Simulation summary

Calculations on monoclinic Cr7Ge (C2/m) with r2SCAN meta-GGA yield a formation energy from the elements of 0.06 eV per atom. With r2SCAN meta-GGA, we obtain for triclinic Al5Fe2Ge3 (P1) a formation energy from the elements of 0.00 eV per atom. Calculations on Cu3HfO5 (P21) with r2SCAN meta-GGA yield a formation energy from the elements of -1.74 eV per atom. Calculations on monoclinic Ta2Mg3N4 (P21/m) with r2SCAN meta-GGA yield a formation energy from the elements of -1.16 eV per atom. Calculations on tetragonal Zr4C3 (P4122) with r2SCAN meta-GGA yield a formation energy from the elements of -0.93 eV per atom. With r2SCAN meta-GGA, we obtain for tetragonal IrCoTi4 (I41/amd) a formation energy from the elements of -0.53 eV per atom. Calculations on triclinic Sn2NiO5 (P-1) with r2SCAN+U+rVV10 yield a formation energy from the elements of -1.71 eV per atom. With r2SCAN+U, we obtain for hexagonal CrFeBa2O5 (P-62m) a formation energy from the elements of -2.54 eV per atom. With r2SCAN+rVV10, we obtain for monoclinic Sn2Be2As3P (C2) a formation energy from the elements of -0.26 eV per atom. With r2SCAN+U+rVV10, we obtain for triclinic Sn2Mn2O5 (P-1) a formation energy from the elements of -1.85 eV per atom. With r2SCAN meta-GGA, we obtain for orthorhombic IrGdO3 (Cmcm) a formation energy from the elements of -2.22 eV per atom. Calculations on trigonal SnTl2Pd2 (P-3m1) (spin-paired calculation) with r2SCAN+rVV10 yield a formation energy from the elements of -0.23 eV per atom. With r2SCAN+rVV10, we obtain for rock-salt ScAs a formation energy from the elements of -1.61 eV per atom. Experimentally, it has a formation enthalpy of -272.7 kJ/mol (NaCl type, 298 K). Calculations on orthorhombic ZnK4Te3 (Pmc21) (spin-paired calculation) with r2SCAN meta-GGA yield a formation energy from the elements of -1.08 eV per atom. Calculations on monoclinic Ta3ScN6 (Cm) with r2SCAN meta-GGA yield a formation energy from the elements of -1.36 eV per atom. With r2SCAN meta-GGA, we obtain for tetragonal Al2ZnSi2 (P4/mmm) a formation energy from the elements of 0.28 eV per atom. With r2SCAN+U, we obtain for rhombohedral Co2Ti3VP6O24 (R3) a formation energy from the elements of -2.60 eV per atom. Calculations on tetragonal MnAcNdLaPO3Te (P4/nmm) with HSE06 hybrid DFT yield a formation energy from the elements of -2.67 eV per atom. Calculations on hexagonal PbTcNa2 (P-6m2) with r2SCAN meta-GGA yield a formation energy from the elements of -0.13 eV per atom. Calculations on BaZnTi2N4 (Pc) with r2SCAN meta-GGA yield a formation energy from the elements of -1.29 eV per atom. Calculations on orthorhombic Sn2RhSc (Cmce) (spin-paired calculation) with r2SCAN meta-GGA yield a formation energy from the elements of -0.62 eV per atom. With r2SCAN meta-GGA, we obtain for orthorhombic Ge2C (Cmmm) (spin-paired calculation) a formation energy from the elements of 0.08 eV per atom. With r2SCAN+rVV10, we obtain for monoclinic Sc3BiTe6 (P21/m) a formation energy from the elements of -1.12 eV per atom. Calculations on monoclinic Al3MnCa2 (C2) with r2SCAN meta-GGA yield a formation energy from the elements of -0.26 eV per atom. With r2SCAN+rVV10, we obtain for quartz-type AlAsO4 a formation energy from the elements of -2.21 eV per atom. In the lab, it shows a formation enthalpy of -1431.1 kJ/mol (298.15 K). Calculations on triclinic Rh2BaSiS6 (P-1) with r2SCAN meta-GGA yield a formation energy from the elements of -1.07 eV per atom. Calculations on monoclinic IrCuO2 (P2/m) with r2SCAN meta-GGA yield a formation energy from the elements of -0.54 eV per atom. With r2SCAN meta-GGA, we obtain for orthorhombic Nb2RuO6 (Pbcn) a formation energy from the elements of -2.35 eV per atom. Calculations on HfSe (P-3m1) (no spin) with r2SCAN+rVV10 yield a formation energy from the elements of -0.82 eV per atom. With r2SCAN meta-GGA, we obtain for monoclinic ScPmSiO5 (P21/c) a formation energy from the elements of -3.55 eV per atom. With r2SCAN+U, we obtain for Ti2Ge2O5 (Pmma) a formation energy from the elements of -2.44 eV per atom. Calculations on trigonal TiScSbO6 (P321) with r2SCAN+rVV10 yield a formation energy from the elements of -2.82 eV per atom.